Calculated properties

TaW₃ (110) (Fm-3m), 6.7 Å film by PET-OMat-S (machine-learned potential) -> surface energy 3.08 J/m2
Nb₄N₅ (001) (I4/m), 6.4 Å film by rev-vdW-DF2 (remark: doubtful: it includes the strain energy of another functional's geometry) -> surface energy 1.52 J/m2
GaP (110), 13.5 Å film by vdW-DF-C09 (remark: doubtful: it includes the strain energy of another functional's geometry) -> surface energy 1.04 J/m2 [observed: surface energy = 0.94 J/m² ((110) face, fracture energy, fracture experiments)]
AuAg₃ (001) (C2/m), 9.8 Å film by MACE-MPA-0 (machine-learned potential) -> surface energy 0.78 J/m2
ordered Zr₀.₅Ti₀.₅O₂ (001) (P2/c), 10.2 Å film by PBE -> surface energy 0.97 J/m2
Fe₂CoNi (110) (P4/mmm), 7.2 Å film by PBE -> surface energy 2.33 J/m2
CaMg₂Bi₂ (0001) (P-3m1), 7.6 Å film by PBE -> surface energy 0.48 J/m2
Al₃PAsSb (010) (Cm), 4.1 Å film by PBEsol -> surface energy 0.63 J/m2
Cd₂SnO₄ (010) (Pbam), 14.9 Å film by LDA (remark: doubtful: it includes the strain energy of another functional's geometry) -> surface energy 1.13 J/m2
CdIn3 (P63/mmc), (0001) surface, 8.1 Å film by PBE -> surface energy 0.30 J/m2
VMoN2 (P-6m2), (11-20) surface, 7.1 Å film by PET-MAD-S 1.6 (machine-learned potential) -> surface energy 2.90 J/m2
TiNiGe (100) (Pnma), 12.2 Å film by PBEsol (remark: doubtful: it includes the strain energy of another functional's geometry) -> surface energy 2.64 J/m2
wurtzite AlAs (10-10), 3.5 Å film by r²SCAN -> surface energy 0.62 J/m2
Hf4N3 (R3m), (11-20) surface, 6.4 Å film by r²SCAN (remark: doubtful: it includes the strain energy of another functional's geometry) -> surface energy 2.56 J/m2
rock-salt HfN (Fm-3m), (001) surface, 11.2 Å film by PBE (remark: doubtful: it includes the strain energy of another functional's geometry) -> surface energy 1.47 J/m2
Sc3InN4 (C2/m), (010) surface, 4.9 Å film by PBE -> surface energy 2.53 J/m2
MnNi₂Ge₂ (001) (Cmcm), 9.6 Å film by r²SCAN (remark: doubtful: it includes the strain energy of another functional's geometry) -> surface energy 0.63 J/m2
ordered ZnSe₀.₅Te₀.₅ (11-20) (P3m1), 4.1 Å film by PET-MAD-S 1.6+D3(BJ) (machine-learned potential) -> surface energy 0.40 J/m2
MgCd₂Zn₃O₆ (10-10) (P31m), 5.1 Å film by r²SCAN -> surface energy 1.02 J/m2
CuCrS2 (R3m), (11-20) surface, 5.2 Å film by vdW-DF2 (remark: doubtful: it includes the strain energy of another functional's geometry) -> surface energy 0.68 J/m2
epsilon-FeSi (001) (P2₁3), 20.0 Å film by r2SCAN+rVV10 (remark: doubtful) -> surface energy 3.03 J/m2
ordered Ga₀.₅Al₀.₅P (11-20) (P3m1), 11.5 Å film by LDA -> surface energy 0.95 J/m2
rock-salt MgTe (001), 17.9 Å film by LDA (remark: doubtful: it includes the strain energy of another functional's geometry) -> surface energy 0.42 J/m2
CoPdNiSi6 (Imm2), (100) surface, 5.7 Å film by MACE-MPA-0 (machine-learned potential) -> surface energy 1.22 J/m2